formula & system & method & remark & result \\
\hline
H-Ge(100) surface (2×1, 1 H on each dimer atom) & etch step (*Ge)2(*GeH)GeCl + H2O(g) → (*Ge)2GeCl(OH) + *GeH2 (H2O breaking the Ge-Ge dimer bond), periodic slab with a lateral area of 1.28 nm² & HSE06-D3(BJ)//r2SCAN+rVV10 & not checked against measurements & E$_{ads}$ = E(surface + reactant) − E(surface) − E(reactant) -0.27 eV; reaction energy from separated reactants to product 0.02 eV \\
reaction PtCl2(CO)2* → PtCl2(CO)* + CO* on Si-terminated PtSi(011) (axes b < a < c) precovered with 2.5 H per nm² & simulation cell of 1.58 nm² in the surface plane & r2SCAN+rVV10//rev-vdW-DF2 & the same calculation in rev-vdW-DF2 missed its lab check on clean surfaces' barriers; a lower path, on which other bonds change too, may exist; any barrier to entering the layer is left out & apparent activation energy relative to the gas-phase reactant -1.89 eV \\
hydroxylated bixbyite Y2O3(111), with 3.1 bridging OH per nm² & S atom (in CH3O3S; bonded to 3 O and C) of the adsorbed product of the step OH* + MeSO3H → O3SMe* + H2O, coverage 0.52 per nm² & r2SCAN on r2SCAN+rVV10 geometries & the product may have lower forms & Q$_{Bader}$ of S (ground state) 3.25 e; q$_{Bader}$(S) with the core hole (hole charge included) 2.42 e; number of electrons gained by the adsorbate on core-hole formation from Bader analysis, which overestimates the charge transfer 0.13 \\
gaseous TaH2Cl2 & name: dichlorodihydridotantalum & binary-encounter-Bethe (BEB) theory on G0W0 levels//ωB97X-D3(BJ) & not checked against measurements & electron collisional ionisation rate coefficient in a Maxwellian plasma with kT_e = 2 eV 4.1e-16 m³/s; electron collisional ionisation rate coefficient in a Maxwellian plasma with kT_e = 3 eV 3.1e-15 m³/s; electron collisional ionisation rate coefficient in a Maxwellian plasma with kT_e = 5 eV 1.9e-14 m³/s; electron collisional ionisation rate coefficient in a Maxwellian plasma with kT_e = 10 eV 9.6e-14 m³/s \\
clean (0001) face of hexagonal-phase La$_{2}$O$_{3}$ & ligand transfer O* + SF4 → O-SF3* + F*, which hands F to a top La atom (originally bonded to 6 O), lateral cell area of 1.20 nm² & r2SCAN+rVV10 & - & length of the F–La bond formed in the reaction, in the product geometry 2.48 Å; length of the S–O bond formed in the reaction, in the product geometry 1.59 Å \\
the gas-phase ligand exchange TiH2F2 + SiH4 → TiH3F + SiH3F & - & ωB97M-V//ωB97X-D3(BJ) & not checked against measurements; the saddle lies below the separated products & enthalpic barrier at 298 K from infinitely separated reactants along the singlet reaction path 82.9 kJ mol⁻¹ \\
β-Si3N4(10-10) with 4.5 NH2 and 4.5 NH per nm² & surface N atom (bonded to 3 H and Si; donating an H bond to F, donating an H bond to N; level with the adsorbate-free surface's top heavy atom) beside intact adsorbed WF6, coverage 0.76 per nm² & r2SCAN on r2SCAN+rVV10 geometries & a bond of the surface opens & Q$_{Bader}$ of N (ground state) -1.56 e; q$_{Bader}$(N) with the core hole (hole charge included) -1.48 e \\
silicon vacancy near the interface between SiO$_{2}$ and Si$_{0.75}$Ge$_{0.25}$(110) strained to the Si lattice & depth in Si$_{0.75}$Ge$_{0.25}$ = 2.9 Å relative to interface 1, first-shell neighbours 2×Ge, 2×Si & TASK & one site in one model; one charge is only metastable; includes a wider rearrangement of the stack; its rebonding leaves an atom further out short of a bond; not converged with the cell's size; the same calculation in HSE06 missed its lab check & energy of the +1/0 transition level relative to the valence-band edge of Si$_{0.75}$Ge$_{0.25}$ -0.39 eV \\